Cs9AsTe3 (No. 221) was studied in r2SCAN+rVV10, where its crystal density equals 4.04 g/cm3, its energy above the lowest-energy combination of other phases equals 14 meV per atom and its cohesive energy of the solid equals 2.35 eV per atom.
Within HSE06 hybrid DFT, Zn10Ti19O48 (No. 10) is found to have a crystal density of 4.38 g/cm3 and an energy above the lowest-energy combination of other phases of 56 meV per atom.
AgMo2O6 (No. 6) was studied in r2SCAN meta-GGA, where its crystal density equals 5.29 g/cm3, its energy above the lowest-energy combination of other phases equals 82 meV per atom, its cohesive energy of the solid equals 5.22 eV per atom and its D(EF) equals 0.15 per eV per atom.
AuBe7Si (No. 164) was studied in r2SCAN meta-GGA, where its crystal density equals 5.47 g/cm3, its energy above the lowest-energy combination of other phases equals 176 meV per atom, its cohesive energy of the solid equals 3.74 eV per atom and its D(EF) equals 0.20 per eV per atom.
Within r2SCAN meta-GGA, V9Mn8Fe2 (No. 139) is found to have a crystal density of 6.77 g/cm3, an energy above the lowest-energy combination of other phases of 1 meV per atom, a cohesive energy of the solid of 4.27 eV per atom and a D(EF) of 0.49 per eV per atom.
Within r2SCAN meta-GGA, La3BC2O (No. 63) is found to have a crystal density of 6.43 g/cm3, a cohesive energy of the solid of 6.31 eV per atom and a D(EF) of 0.382 per eV per atom.
BiPaO4 (No. 141) was studied in r2SCAN meta-GGA, where its crystal density equals 10.21 g/cm3, its energy above the lowest-energy combination of other phases equals 17 meV per atom and its cohesive energy of the solid equals 6.17 eV per atom.
Ba2InAs2F (P212121) was studied in r2SCAN+rVV10, where its crystal density equals 5.60 g/cm3 and its cohesive energy of the solid equals 4.24 eV per atom.
Ta2V2Sn2C3 (C2/m) was studied in r2SCAN meta-GGA, where its crystal density equals 9.99 g/cm3, its cohesive energy of the solid equals 6.51 eV per atom and its D(EF) equals 0.321 per eV per atom.
Within r2SCAN+rVV10, BeHgSi2As4 (No. 82) is found to have a crystal density of 5.55 g/cm3, an energy above the lowest-energy combination of other phases of 55 meV per atom and a cohesive energy of the solid of 3.45 eV per atom.
Cr5S9 (No. 166) was studied in r2SCAN meta-GGA, where its crystal density equals 3.68 g/cm3, its energy above the lowest-energy combination of other phases equals 83 meV per atom, its cohesive energy of the solid equals 3.99 eV per atom and its D(EF) equals 0.41 per eV per atom.
LaFe7O12 (No. 204) was studied in r2SCAN+U, where its crystal density equals 5.65 g/cm3.
BeSiB2As4 (No. 82) was studied in r2SCAN+rVV10, where its crystal density equals 4.63 g/cm3, its energy above the lowest-energy combination of other phases equals 70 meV per atom and its cohesive energy of the solid equals 4.33 eV per atom.
Within r2SCAN meta-GGA, orthorhombic perovskite LaInO3 is found to have a crystal density of 7.12 g/cm3, an energy above the lowest-energy combination of other phases of -31 meV per atom and a cohesive energy of the solid of 5.77 eV per atom.
Sr5Ge2Te2 (No. 64) was studied in r2SCAN meta-GGA, where its crystal density equals 4.66 g/cm3, its energy above the lowest-energy combination of other phases equals -18 meV per atom and its cohesive energy of the solid equals 3.67 eV per atom.
Within r2SCAN meta-GGA, CuTi3S6 (No. 162) is found to have a crystal density of 3.76 g/cm3, an energy above the lowest-energy combination of other phases of 34 meV per atom, a cohesive energy of the solid of 4.94 eV per atom and a D(EF) of 0.40 per eV per atom.